Within PET-MAD-S 1.6 (machine-learned potential), tetragonal Ga$_{4}$Pd$_{3}$Y (space group P4/mmm) is found to have an isotropic shear modulus μ (Hill approximation) of 13.31 GPa, a Hill Young's modulus E$_{H}$ of 38.30 GPa, an elastic stiffness coefficient c$_{11}$ of 108.5 GPa, an elastic stiffness coefficient c$_{12}$ of 101.1 GPa, an elastic stiffness coefficient c$_{13}$ of 101.3 GPa and an elastic stiffness coefficient c$_{33}$ of 125.0 GPa.
Within MACE-MPA-0+D3(BJ) (machine-learned potential), monoclinic In$_{4}$Au$_{4}$Te$_{7}$Se (space group Cm) is found to have an isotropic shear modulus μ (Hill approximation) of 10.78 GPa, a Hill Young's modulus E$_{H}$ of 28.77 GPa, a highest Γ-point phonon frequency of the simulation cell of 214.3 1/cm, a formation energy referenced to the I-42m phases of AuInTe$_{2}$ and AuInSe$_{2}$ of 2.016 meV per atom, a Hill-averaged Poisson ratio of 0.334 and a longitudinal wave velocity of the polycrystalline aggregate of 2.470 km s⁻¹.
monoclinic LuHOSe (space group P2$_{1}$/m) was studied in PBEsol, where its isotropic shear modulus μ (Hill approximation) equals 28.88 GPa, its Hill Young's modulus E$_{H}$ equals 76.28 GPa, its Hill-averaged Poisson ratio equals 0.321, its longitudinal wave velocity of the polycrystalline aggregate equals 3.880 km s⁻¹ and its polycrystalline transverse sound velocity equals 1.993 km s⁻¹.
monoclinic MnPbBr$_{4}$ (space group P2/m) was studied in SevenNet-0+D3(BJ) (machine-learned potential), where its isotropic shear modulus μ (Hill approximation) equals 8.32 GPa, its Hill Young's modulus E$_{H}$ equals 21.38 GPa and its Hill-averaged Poisson ratio equals 0.285.
Within PBEsol, trigonal ZnHgSeTe (space group P3m1) is found to have an isotropic shear modulus μ (Hill approximation) of 17.22 GPa, a Hill Young's modulus E$_{H}$ of 46.26 GPa, an elastic stiffness coefficient c$_{11}$ of 70.20 GPa, an elastic stiffness coefficient c$_{12}$ of 39.05 GPa, an elastic stiffness coefficient c$_{13}$ of 33.31 GPa and an elastic stiffness coefficient c$_{33}$ of 92.84 GPa.
rhombohedral Ni$_{2}$Ru$_{5}$ (space group R-3m) was studied in PET-OMat-S (machine-learned potential), where its isotropic shear modulus μ (Hill approximation) equals 134.9 GPa, its Hill Young's modulus E$_{H}$ equals 343.6 GPa, its elastic stiffness coefficient c$_{11}$ equals 479.5 GPa, its elastic stiffness coefficient c$_{12}$ equals 175.5 GPa, its elastic stiffness coefficient c$_{13}$ equals 121.5 GPa and its elastic stiffness coefficient c$_{33}$ equals 487.5 GPa.
triclinic Ga$_{4}$Ag$_{4}$Se$_{3}$S$_{5}$ (space group P1) was studied in SevenNet-0 (machine-learned potential), where its isotropic shear modulus μ (Hill approximation) equals 15.79 GPa, its Hill Young's modulus E$_{H}$ equals 42.93 GPa, its highest Γ-point phonon frequency of the simulation cell equals 302.9 1/cm, its formation energy referenced to the Pna21 phases of AgGaS$_{2}$ and AgGaSe$_{2}$ equals 4.222 meV per atom, its Hill-averaged Poisson ratio equals 0.359 and its longitudinal wave velocity of the polycrystalline aggregate equals 3.836 km s⁻¹.
trigonal Al$_{3}$Cu$_{2}$Ag$_{3}$ (space group P3m1) was studied in PET-MAD-S 1.6 (machine-learned potential), where its isotropic shear modulus μ (Hill approximation) equals 36.20 GPa, its Hill Young's modulus E$_{H}$ equals 97.07 GPa, its elastic stiffness coefficient c$_{11}$ equals 148.5 GPa, its elastic stiffness coefficient c$_{12}$ equals 80.15 GPa, its elastic stiffness coefficient c$_{13}$ equals 73.12 GPa and its elastic stiffness coefficient c$_{33}$ equals 164.2 GPa.
tetragonal OsRb$_{2}$O$_{4}$ (space group I-42m) was studied in PBEsol, where its isotropic shear modulus μ (Hill approximation) equals 3.45 GPa, its Hill Young's modulus E$_{H}$ equals 9.66 GPa, its elastic stiffness coefficient c$_{11}$ equals 28.81 GPa, its elastic stiffness coefficient c$_{12}$ equals 12.26 GPa and its elastic stiffness coefficient c$_{13}$ equals 11.10 GPa.
ZnAuAg3 (space group Cm) was studied in MACE-MPA-0 (machine-learned potential), where its isotropic shear modulus μ (Hill approximation) equals 19.52 GPa, its Hill Young's modulus E$_{H}$ equals 54.54 GPa, its highest Γ-point phonon frequency of the simulation cell equals 146.6 1/cm, its Hill-averaged Poisson ratio equals 0.397, its longitudinal wave velocity of the polycrystalline aggregate equals 3.193 km s⁻¹ and its polycrystalline transverse sound velocity equals 1.319 km s⁻¹.
Within PET-MAD-S 1.6 (machine-learned potential), monoclinic AgAu$_{8}$Pd$_{2}$ (space group C2/m) is found to have an isotropic shear modulus μ (Hill approximation) of 26.82 GPa, a Hill Young's modulus E$_{H}$ of 74.88 GPa, a Hill-averaged Poisson ratio of 0.396, a longitudinal wave velocity of the polycrystalline aggregate of 3.064 km s⁻¹, a polycrystalline transverse sound velocity of 1.271 km s⁻¹ and a θ$_{D}$ from elastic constants of 165.7 K.
Within MACE-MPA-0 (machine-learned potential), orthorhombic Ni$_{6}$Ti$_{3}$Hf$_{2}$Mg (space group Immm) is found to have an isotropic shear modulus μ (Hill approximation) of 38.74 GPa, a Hill Young's modulus E$_{H}$ of 105.2 GPa, a highest Γ-point phonon frequency of the simulation cell of 286.8 1/cm, a formation energy referenced to the Immm phases of MgTi$_{5}$Ni$_{6}$ and MgHf$_{5}$Ni$_{6}$ of 2.200 meV per atom, a Hill-averaged Poisson ratio of 0.358 and a longitudinal wave velocity of the polycrystalline aggregate of 4.607 km s⁻¹.
tetragonal NbTa$_{2}$Hf$_{2}$C$_{5}$ (space group I4/mmm) was studied in SevenNet-l3i5 (machine-learned potential), where its isotropic shear modulus μ (Hill approximation) equals 164.8 GPa, its Hill Young's modulus E$_{H}$ equals 412.9 GPa, its elastic stiffness coefficient c$_{11}$ equals 491.2 GPa, its elastic stiffness coefficient c$_{12}$ equals 229.3 GPa, its elastic stiffness coefficient c$_{13}$ equals 121.8 GPa and its elastic stiffness coefficient c$_{33}$ equals 579.1 GPa.
Within r2SCAN, monoclinic CaSrBa$_{2}$Li$_{4}$P$_{4}$ (space group C2/m) is found to have an isotropic shear modulus μ (Hill approximation) of 33.84 GPa, a Hill Young's modulus E$_{H}$ of 81.29 GPa, a formation energy referenced to the P-3m1 phases of Li$_{2}$BaCaP$_{2}$ and Li$_{2}$BaSrP$_{2}$ of 7.880 meV per atom, a Hill-averaged Poisson ratio of 0.201, a longitudinal wave velocity of the polycrystalline aggregate of 5.229 km s⁻¹ and a polycrystalline transverse sound velocity of 3.198 km s⁻¹.
hexagonal BiSnCs (space group P6$_{3}$mc) was studied in PET-MAD-S 1.6 (machine-learned potential), where its isotropic shear modulus μ (Hill approximation) equals 10.81 GPa, its Hill Young's modulus E$_{H}$ equals 27.01 GPa, its elastic stiffness coefficient c$_{11}$ equals 31.07 GPa, its elastic stiffness coefficient c$_{12}$ equals 11.60 GPa, its elastic stiffness coefficient c$_{13}$ equals 11.40 GPa and its elastic stiffness coefficient c$_{33}$ equals 30.47 GPa.
Within PET-OMat-S (machine-learned potential), rhombohedral AgAu$_{2}$PdCa$_{4}$ (space group R-3m) is found to have an isotropic shear modulus μ (Hill approximation) of 18.15 GPa, a Hill Young's modulus E$_{H}$ of 48.21 GPa, an elastic stiffness coefficient c$_{11}$ of 71.47 GPa, an elastic stiffness coefficient c$_{12}$ of 35.75 GPa, an elastic stiffness coefficient c$_{13}$ of 32.29 GPa and an elastic stiffness coefficient c$_{33}$ of 77.08 GPa.
orthorhombic CaSrSeS$_{3}$ (space group Aem2) was studied in SevenNet-l3i5 (machine-learned potential), where its isotropic shear modulus μ (Hill approximation) equals 23.02 GPa, its Hill Young's modulus E$_{H}$ equals 58.85 GPa, its highest Γ-point phonon frequency of the simulation cell equals 402.6 1/cm, its formation energy referenced to the P4/nbm phases of SrCaSe$_{4}$ and SrCaS$_{4}$ equals 12.35 meV per atom, its Hill-averaged Poisson ratio equals 0.278 and its longitudinal wave velocity of the polycrystalline aggregate equals 4.587 km s⁻¹.
HfFe2Ge (space group Fm-3m) was studied in PBEsol, where its isotropic shear modulus μ (Hill approximation) equals 112.8 GPa, its Hill Young's modulus E$_{H}$ equals 288.5 GPa, its elastic stiffness coefficient c$_{11}$ equals 378.0 GPa, its elastic stiffness coefficient c$_{12}$ equals 136.5 GPa, its elastic stiffness coefficient c$_{44}$ equals 107.8 GPa and its Hill-averaged Poisson ratio equals 0.278.
triclinic Cd$_{4}$Zn$_{2}$S$_{5}$Se (space group P1) was studied in PET-OMAD-S (machine-learned potential), where its isotropic shear modulus μ (Hill approximation) equals 21.29 GPa, its Hill Young's modulus E$_{H}$ equals 57.40 GPa, its highest Γ-point phonon frequency of the simulation cell equals 303.4 1/cm, its formation energy referenced to the C222 phases of Zn$_{6}$S$_{5}$Se and Cd$_{6}$S$_{5}$Se equals 5.965 meV per atom, its Hill-averaged Poisson ratio equals 0.348 and its longitudinal wave velocity of the polycrystalline aggregate equals 4.326 km s⁻¹.
orthorhombic NiPt$_{6}$FeMn (space group Fmm2) was studied in MACE-MPA-0 (machine-learned potential), where its isotropic shear modulus μ (Hill approximation) equals 79.12 GPa, its Hill Young's modulus E$_{H}$ equals 212.2 GPa, its highest Γ-point phonon frequency of the simulation cell equals 243.0 1/cm, its formation energy referenced to the Fmmm phases of Mn$_{2}$Pt$_{6}$Ni and Fe$_{2}$Pt$_{6}$Ni equals 5.982 meV per atom, its Hill-averaged Poisson ratio equals 0.341 and its longitudinal wave velocity of the polycrystalline aggregate equals 4.413 km s⁻¹.
Within PBEsol, monoclinic La$_{3}$NPSb (space group P2$_{1}$/m) is found to have an isotropic shear modulus μ (Hill approximation) of 26.06 GPa, a Hill Young's modulus E$_{H}$ of 63.99 GPa, a Hill-averaged Poisson ratio of 0.228, a longitudinal wave velocity of the polycrystalline aggregate of 3.658 km s⁻¹, a polycrystalline transverse sound velocity of 2.172 km s⁻¹ and a θ$_{D}$ from elastic constants of 232.5 K.
Within r2SCAN, Rb2AsOF5 (space group I4mm) is found to have an isotropic shear modulus μ (Hill approximation) of 8.52 GPa, a Hill Young's modulus E$_{H}$ of 22.56 GPa, an elastic stiffness coefficient c$_{11}$ of 34.10 GPa, an elastic stiffness coefficient c$_{12}$ of 14.84 GPa, an elastic stiffness coefficient c$_{13}$ of 15.78 GPa and an elastic stiffness coefficient c$_{33}$ of 30.69 GPa.
trigonal Ag$_{2}$CaBaAs$_{2}$ (space group P-3m1) was studied in PBEsol+D3(BJ), where its isotropic shear modulus μ (Hill approximation) equals 39.10 GPa, its Hill Young's modulus E$_{H}$ equals 97.51 GPa, its elastic stiffness coefficient c$_{11}$ equals 150.2 GPa, its elastic stiffness coefficient c$_{12}$ equals 52.74 GPa and its elastic stiffness coefficient c$_{13}$ equals 37.38 GPa.
Within SevenNet-0 (machine-learned potential), cubic ZnMgSr$_{2}$ (space group Fm-3m) is found to have an isotropic shear modulus μ (Hill approximation) of 9.65 GPa, a Hill Young's modulus E$_{H}$ of 25.02 GPa, an elastic stiffness coefficient c$_{11}$ of 31.64 GPa, an elastic stiffness coefficient c$_{12}$ of 14.86 GPa, an elastic stiffness coefficient c$_{44}$ of 10.60 GPa and a Hill-averaged Poisson ratio of 0.296.
tetragonal In$_{2}$Ni$_{4}$Sr (space group I4/mcm) was studied in MACE-MPA-0 (machine-learned potential), where its isotropic shear modulus μ (Hill approximation) equals 27.79 GPa, its Hill Young's modulus E$_{H}$ equals 73.76 GPa, its elastic stiffness coefficient c$_{11}$ equals 108.4 GPa, its elastic stiffness coefficient c$_{12}$ equals 46.60 GPa, its elastic stiffness coefficient c$_{13}$ equals 49.26 GPa and its elastic stiffness coefficient c$_{33}$ equals 136.2 GPa.
Within PET-OMat-S (machine-learned potential), YRhZn3Cd (space group R3m) is found to have an isotropic shear modulus μ (Hill approximation) of 46.38 GPa, a Hill Young's modulus E$_{H}$ of 117.1 GPa, a highest Γ-point phonon frequency of the simulation cell of 277.9 1/cm, a formation energy referenced to the F-43m phases of YRhZn$_{4}$ and YRhCd$_{4}$ of 30.56 meV per atom, a Hill-averaged Poisson ratio of 0.263 and a longitudinal wave velocity of the polycrystalline aggregate of 4.245 km s⁻¹.
Within MACE-MPA-0 (machine-learned potential), BaSrCl4 (space group R-3m) is found to have an isotropic shear modulus μ (Hill approximation) of 11.50 GPa, a Hill Young's modulus E$_{H}$ of 30.55 GPa, an elastic stiffness coefficient c$_{11}$ of 44.32 GPa, an elastic stiffness coefficient c$_{12}$ of 21.15 GPa, an elastic stiffness coefficient c$_{13}$ of 24.05 GPa and an elastic stiffness coefficient c$_{33}$ of 38.80 GPa.
orthorhombic GaCrV$_{5}$Ta (space group Pmm2) was studied in MACE-MPA-0 (machine-learned potential), where its isotropic shear modulus μ (Hill approximation) equals 62.76 GPa, its Hill Young's modulus E$_{H}$ equals 163.1 GPa, its highest Γ-point phonon frequency of the simulation cell equals 172.6 1/cm, its formation energy referenced to the Pm-3 phases of V$_{6}$CrGa and Ta$_{6}$CrGa equals 6.325 meV per atom, its Hill-averaged Poisson ratio equals 0.300 and its longitudinal wave velocity of the polycrystalline aggregate equals 5.142 km s⁻¹.
Within MACE-MPA-0 (machine-learned potential), orthorhombic Cu$_{3}$Pt (space group Fmmm) is found to have an isotropic shear modulus μ (Hill approximation) of 52.63 GPa, a Hill Young's modulus E$_{H}$ of 141.9 GPa, an elastic stiffness coefficient c$_{11}$ of 189.3 GPa, an elastic stiffness coefficient c$_{12}$ of 137.5 GPa, an elastic stiffness coefficient c$_{13}$ of 137.7 GPa and an elastic stiffness coefficient c$_{33}$ of 196.2 GPa.
monoclinic Ga$_{3}$AlSe$_{6}$ (space group Cm) was studied in PET-MAD-S 1.6 (machine-learned potential), where its isotropic shear modulus μ (Hill approximation) equals 18.15 GPa, its Hill Young's modulus E$_{H}$ equals 44.94 GPa, its highest Γ-point phonon frequency of the simulation cell equals 413.1 1/cm, its formation energy referenced to the I41md phases of Ga$_{2}$Se$_{3}$ and Al$_{2}$Se$_{3}$ equals 0.162 meV per atom, its Hill-averaged Poisson ratio equals 0.238 and its longitudinal wave velocity of the polycrystalline aggregate equals 3.533 km s⁻¹.
trigonal In$_{2}$SrGe$_{2}$O$_{8}$ (space group P-3) was studied in MACE-MPA-0 (machine-learned potential), where its isotropic shear modulus μ (Hill approximation) equals 20.76 GPa, its Hill Young's modulus E$_{H}$ equals 56.75 GPa, its elastic stiffness coefficient c$_{11}$ equals 114.6 GPa, its elastic stiffness coefficient c$_{12}$ equals 61.27 GPa, its elastic stiffness coefficient c$_{13}$ equals 48.44 GPa and its elastic stiffness coefficient c$_{33}$ equals 97.96 GPa.
tetragonal MgCs$_{2}$Br$_{4}$ (space group I4/mmm) was studied in HSE06, where its isotropic shear modulus μ (Hill approximation) equals 7.22 GPa, its Hill Young's modulus E$_{H}$ equals 18.71 GPa, its elastic stiffness coefficient c$_{11}$ equals 28.83 GPa, its elastic stiffness coefficient c$_{12}$ equals 8.07 GPa, its elastic stiffness coefficient c$_{13}$ equals 8.81 GPa and its elastic stiffness coefficient c$_{33}$ equals 27.97 GPa.